DFT results

NbZrN₂ (P6₃/mmc), (10-11) face; r²SCAN; work function 2.92 eV
Co2MnGe (Fm-3m), (210) surface; r²SCAN; work function 4.15 eV
Co₃Sn₃Ge₃IrTe₆ (R-3), (10-11) face, spin-paired calculation; r²SCAN; work function 4.58 eV
W₄CaC₄ (I4/m), (110) face; PBEsol; work function 2.46 eV
NbSc₂B₅ (Cmcm), (111) face; r²SCAN; work function 3.76 eV
BiIn (P4/mmm), (101) face; PBEsol; work function 4.02 eV
Al₃Li (R-3m), (10-17) face; PBEsol; work function 3.73 eV
AlRe₃Mo₁₀ (P4/mmm), (110) face; r²SCAN; work function 4.64 eV